Simulation summary

r2SCAN predicts that a regular Ge-Ge bond with added 2 F near the interface of nitrided GeO2 on Ge(001) (1.1 Å into the Ge from interface 2) (remark: one site in one model; its rebonding leaves an atom further out short of a bond; includes a wider rearrangement of the stack; not checked against measurements) has an Eb relative to 2 free F atoms (positive if bound), at fixed charge q = +1 of 7.66 eV.

HSE06 predicts that an O vacancy with added 2 F near the interface of amorphous SiO2 on amorphous InGaZnO4 (model 2) (5.7 Å into the amorphous SiO2 from interface 2) (remark: one site in one model; a lower state of another sort isn't counted; not checked against measurements) has a total binding energy with respect to 2 isolated F atoms (positive = stable), Fermi level at the a-InGaZnO₄ valence band edge of 6.53 eV and an energy released on binding 2 free F atoms, for EF at mid-gap of amorphous InGaZnO₄ of 9.15 eV.

HISS gives O vacancy decorated with 2 F atoms near the (001) interface of monoclinic HfO₂ on amorphous SiO₂ (in the amorphous SiO₂, 0.6 Å away from interface 1) (remark: one site in one model; not checked against measurements) a binding energy (positive if bound) relative to 2 free F atoms (Fermi level at mid-gap of monoclinic HfO2) of 8.20 eV and a binding energy (positive if bound) relative to 2 free F atoms (Fermi level at the CBM of monoclinic HfO2) of 11.84 eV.